Computed values

Re-doped β-Ga₂O₃ (C2/m, 4.17% of Ga sites substituted, 1.6×10²¹ cm⁻³), ordered neutral dopants, site CN = 6 (O neighbors), undoped-host lattice (r2SCAN), site sym. m, w/o SOC
functional: r2SCAN meta-GGA
remark: the same calculation in HSE06 missed its lab check; dopant states pin the Fermi level, so the carrier count is an estimate
optical effective mass along a of the undoped host in the rigid-band approximation at the same electron concentration: 0.355 mₑ
electron optical effective mass along b from the rigid bands of the pristine host at equal carrier density: 0.353 mₑ
rigid-band optical effective mass of the undoped host along c* at the same electron density: 0.342 mₑ